Calculated properties

- wet-chemical scission of the tin silicate model compound Sn(OH)$_{3}$–OSi(OH)$_{3}$ at its Sn–O linkage by HF combined with H$_{3}$O⁺ in aqueous medium, 3 further explicit waters, etchant at 1 mol/L, its parts already together, a path on which the metal first binds the new group: PBE0-D3(BJ)/SMD//B3LYP-D4 (remark: this method missed its lab check; in ωB97M-V/SMD it lies below a neighboring minimum, so is no barrier from that side; includes the metal's uptake of water; the metal may hold too few waters; forms with a further bridge, which can be much lower, were left out) G(TS2, 2 H transfers) − G(separated reactants) at 25 °C -55.7 kJ/mol
- Y2Rh3Sn5 in Cmc21, r2SCAN structure, axes a < c < b: HSE06 + Boltzmann transport with a constant mean free path (remark: the same calculation in r2SCAN missed its lab check; so anisotropic that a polycrystal's value can lie far from the mean) Hall carrier density at 295 K from the absolute value of the average Hall coefficient 1.18 ×10²² cm⁻³, Hall mobility at 295 K normalized to a 1 nm mean free path 2.32 cm²/Vs
- molybdenum interstitial in amorphous Ni$_{50}$Ta$_{50}$, relaxed from the largest voids, mean over sites: PBEsol on r2SCAN geometries (remark: not checked against measurements; a learned potential made the glass) solution energy referenced to bulk Mo 0.82 eV, E$_{sol}$ at the TS of the minimum-barrier hop (vs. bulk Mo) 2.24 eV
- gaseous Hf(SiH3)(OMe)3, name: trimethoxo(silyl)hafnium: binary-encounter-Bethe (BEB) theory on Hartree-Fock orbitals with an ωB97M-V threshold (remark: not checked against measurements; Hartree-Fock's electronic state may differ from DFT's) electron-impact total ionization cross section (TICS) at 70 eV 20.8 Å², electron-impact total ionization cross section (TICS) at 100 eV 20.5 Å², electron-impact total ionization cross section (TICS) at 200 eV 16.5 Å², electron-impact total ionization cross section (TICS) at 500 eV 9.86 Å², electron-impact total ionization cross section (TICS) at 1000 eV 6.01 Å²
- non-crystalline HfO$_{2}$ with 6.7 surface OH groups per square nanometer, reaction OH* + BuCCH → C6H9* + H2O (BuCCH = 1-hexyne), 1.19 nm² cell: ωB97M-V//r2SCAN+rVV10 (remark: r2SCAN+rVV10 missed its lab check on barriers; one patch of a glass that a learned potential made) transition-state energy relative to the adsorbed state 1.14 eV, TS energy relative to separated reactants 0.10 eV
- gaseous FeH2(CO), name: carbonyldihydridoiron: ωB97M-V without VV10//ωB97X-D3(BJ) (remark: not checked against measurements; a ground state's spin is unsure) rotationally averaged electronic polarisability in the static limit 7.64 Å³
- metal-insulator-metal stack (amorphous HfO$_{2}$, TiN(001) electrodes, O excess of 5.2 atoms/nm²), Hf atom (bonded to 7 O at 2.03 to 2.82 Å; 3.0 Å from the defect's centre; 2.8 Å into the amorphous HfO2 from the electrode's outer plane) at F on N's site (in the electrode's outer plane) in a stack: r2SCAN ΔSCF (remark: atoms' shifts narrowly missed their lab check; one small model of the interface; the stack has a lower, rebuilt form; includes a wider rearrangement of the stack; atoms move off their sites; a final state screened by an electron from the metal, up to 1 eV under the poorly screened one; the shift's zero is unsure by a few tenths of an eV; the frozen core made Hf's shifts 21% too large in test molecules) Hf 4f CLS vs. the mean BE 3–5.5 Å from the metal in defect-free a-HfO$_{2}$ 0.30 eV
- clean InP(110) surface, Br atom (bonded to In of the surface) of reacted HBr (split into Br (on In) and H (on P)), coverage 0.68 per nm²: r2SCAN on r2SCAN+rVV10 geometries (remark: other products may be lower) Bader charge on Br in the ground state -0.61 e, Br Bader charge (core-hole state, incl. hole charge) 0.08 e, adsorbate Bader electron gain in the core-hole state (overstates charge transfer) 0.32
- cubic In$_{2}$O$_{3}$ (space group Ia-3) in which W replaces 3.12% of the In atoms (9.5×10²⁰ cm⁻³), periodic array of neutral dopants, site beside 6 O, at the undoped r2SCAN lattice, site symmetry 2, no spin-orbit coupling: LAK on r2SCAN geometries (remark: not checked against measurements; another form is close in energy, and other methods may prefer it; one dopant per cell can't show mixed charge states) free-electron density normalized to the dopant density (n/N$_{dop}$) 1
- model ruthenium native oxide, disordered RuO$_{2}$ on Ru(0001), OH density 3.8 per nm², reaction MoOCl4 → MoOCl3* + Cl*, 1.57 nm² cell: rev-vdW-DF2//r2SCAN+rVV10 (remark: r2SCAN+rVV10 missed its lab check on barriers; a lower path may exist; a structure isn't fully relaxed; includes a rearrangement of the surface; its electronic state is in doubt; one patch of a glass that a learned potential made) transition-state energy relative to the adsorbed state 0.90 eV
- amorphous In-Ga oxide (In:Ga = 1:1), O atom (bonded to 3 In; 3.47 Å from the defect) at an O vacancy holding one H (charge +1; as H on metal; the missing O was bonded to 2 In and 1 Ga; nearest metals In at 1.8 Å, In at 2.0 Å, Ga at 2.8 Å, In at 3.6 Å and Ga at 3.7 Å): HSE06 on r2SCAN geometries (remark: such values missed their lab check; a learned potential made the glass; includes a lasting rearrangement of the glass) ¹⁷O C_Q 5.67 MHz
- amorphous InGaZnO4 of low density (4.75 g/cm³), O atom (bonded to 2 In, 1 Ga and 1 Zn; 3.42 Å from the defect) at an O vacancy (charge +2; the missing O was bonded to 1 In, 1 Ga and 1 Zn; nearest metals Zn at 1.7 Å, In at 2.3 Å, Ga at 2.3 Å, Ga at 3.3 Å and Zn at 3.5 Å): LAK on r2SCAN geometries (remark: such values missed their lab check; a learned potential made the glass) ¹⁷O C_Q 2.84 MHz
- dissociative electron capture by gaseous ReO$_{2}$ to give ReO⁻ and atomic oxygen: PBE0-D3(BJ)//ωB97X-D3(BJ) (remark: not checked against measurements) thermochemical threshold E$_{th}$(0 K) 5.20 eV
- Ni-Al compound Ni$_{2}$Al$_{3}$ in P-3m1, V_Ni–H complex: r2SCAN+rVV10 on rescaled r2SCAN geometries (remark: not checked against measurements) log10 of the vacancy-to-host-atom ratio at which half of the hydrogen is trapped at 100 °C -5.3, log10 of the vacancy-to-host-atom ratio at which half of the hydrogen is trapped at 400 °C -3.3, log10 of the vacancy-to-host-atom ratio at which half of the hydrogen is trapped at 800 °C -2.3
- the reaction Al(CH3)2F* → Al(CH3)2* + F* on Rh(211): r2SCAN+rVV10//rev-vdW-DF2 (remark: the same calculation in rev-vdW-DF2 missed its lab check; the barrier may be far too high, as the path may not begin at the reactant's lowest pose; the slab's lower magnetic state isn't used) forward activation barrier from the adsorbed reactant 1.41 eV, E$_{TS}$ relative to the gas-phase reactant -1.37 eV
- gas-phase reaction GeCl3(OMe) → GeCl2(OMe) + Cl: PBE0-D3(BJ) length of the Ge-Cl bond to the dissociating ligand before dissociation 2.124 Å, total Wiberg-Mayer bond order to the leaving ligand 0.87, relaxed force constant of the cleaved bond, before cleavage 262 N/m, Bader fragment charge of the leaving ligand before dissociation -0.52 e, vertical electronic dissociation energy (unrelaxed fragments) 384 kJ/mol